At the PBEsol level, tetragonal MgCdSn2F12 (I4/mmm) (remark: doubtful: the cell and its end members may not have kept one structure) shows a ΔE_mix vs. P4/mmm MgSnF6 and P4/mmm CdSnF6 of -4.301 meV atom⁻¹.